crystal & space group & system & functional & remark & result \\
\hline
(001) beta-TiCu$_{4}$ surface & - & 19.2 Å slab & GGA-PBEsol & - & N(E) within ~0.2 eV of E$_{F}$ 0.509 states/eV per atom \\
La$_{2}$Ni$_{4}$GeSb$_{3}$ & #115 & Bi$_{\mathrm{Sb}}$ defect (4-fold site), substitution level 1/12 & r2SCAN+rVV10 & - & N(E) within ~0.4 eV of E$_{F}$ 0.513 states/eV per atom \\
HfRuGe & Cc & As substituting for Ge (next to 3 Hf and 6 Ru), 1 in 12 & BEEF-vdW & doubtful: it includes the strain energy of another functional's geometry & energy of substitution -0.05 eV \\
lead cadmium selenide (PbCd$_{5}$Se$_{6}$) & #146 & neutral V$_{\mathrm{Cd}}$ defect (site 2 of 3), 24 atoms per supercell & HSE & - & calculated max. energy gap near E$_{F}$ 0.964 eV; calculated ε(lowest unoccupied) − ε(highest occupied) 0.964 eV \\
Hf-Pt-Cu-In compound HfPtCuIn & #216 & (110) face, 9.1 Å slab & GGA-PBEsol & - & surface energy per unit area 1.63 J m-2 \\
InAlBP$_{3}$ & #156 & As$_{\mathrm{P}}$ defect (next to 1 B), substitution level 1/27 & r²SCAN & - & energy of substitution 0.51 eV \\
Ir-Pd-Cu-Ga compound IrPdCuGa & #216 & neutral V$_{\mathrm{Ga}}$ defect, 32 atoms per supercell & r2SCAN+D3(BJ) & - & N(E) within ~0.4 eV of E$_{F}$ 0.591 states/eV per atom \\
In$_{2}$Ga$_{4}$Te$_{3}$S$_{3}$ & - & Sb$_{\mathrm{Te}}$ defect (next to 3 Ga) in a sheet, substitution level 1/9 & HSE & - & calculated max. energy gap near E$_{F}$ 1.652 eV; calculated ε(lowest unoccupied) − ε(highest occupied) 0.000 eV \\